DFT results

r²SCAN run on Au1 Ga1 Zn1 Zr1 (Pmmm, no. 47) finished: occupation n_4d per Zr atom = 3.4, occupied Zr 4d band center relative to the Fermi level = -2.11 eV, occupation n_5d per Au atom = 9.6, occupied Au 5d band center relative to the Fermi level = -5.00 eV, occupation n_3d per Zn atom = 10, occupied Zn 3d band center relative to the Fermi level = -7.29 eV
r2SCAN+rVV10 run on C12H12CuN2O6S (C2/c) finished: occupation n_2p per N atom = 3.6, mean energy of the filled nitrogen 2p states measured from the valence band edge = -5.22 eV, occupation n_1s per H atom = 0.6, mean energy of the filled hydrogen 1s states measured from the valence band edge = -6.44 eV, occupation n_3d per Cu atom = 9.2, mean energy of the filled copper 3d states measured from the valence band edge = -1.87 eV
r²SCAN run on Cs2Hg5 (C2/m) finished: occupation n_5p per Cs atom = 6.0, occupied Cs 5p band center relative to the Fermi level = -10.36 eV, occupation n_5d per Hg atom = 10, occupied Hg 5d band center relative to the Fermi level = -7.56 eV
r²SCAN run on In1 Ni1 Pd1 Sc1 (F-43m, no. 216) finished: occupation n_5s per In atom = 1.2, occupied In 5s band center relative to the Fermi level = -6.41 eV, occupation n_5p per In atom = 2.6, occupied In 5p band center relative to the Fermi level = -3.00 eV
r2SCAN+rVV10 run on Cl6 Li1 Ru1 Tl1 (P312, no. 149) finished: occupation n_6s per Tl atom = 1.9, mean energy of the filled thallium 6s states measured from the valence band edge = -3.47 eV, occupation n_6p per Tl atom = 0.8, occupation n_4d per Ru atom = 6.3, mean energy of the filled ruthenium 4d states measured from the valence band edge = -3.29 eV, occupation n_3p per Cl atom = 5.4
r2SCAN+rVV10 run on Rb2Y2PaSe6 (C2/m) finished: occupation n_4p per Rb atom = 6.0, mean energy of the filled rubidium 4p states measured from the valence band edge = -11.94 eV, occupation n_4d per Y atom = 1.7, occupation n_6d per Pa atom = 2.4, occupation n_5f per Pa atom = 1.8, mean energy of the filled protactinium 5f states measured from the valence band edge = -1.06 eV
r2SCAN+rVV10 run on C20H28Na2O26Zn (C2/m) finished: occupation n_2p per O atom = 4.8, mean energy of the filled oxygen 2p states measured from the valence band edge = -3.21 eV
r²SCAN run on Ga2 Mg1 Sr1 Zn2 (P-3m1, no. 164) finished: occupation n_3d per Zn atom = 10, occupied Zn 3d band center relative to the Fermi level = -7.65 eV, occupation n_4s per Ga atom = 1.6, occupied Ga 4s band center relative to the Fermi level = -6.46 eV, occupation n_4p per Ga atom = 3.4, occupied Ga 4p band center relative to the Fermi level = -2.40 eV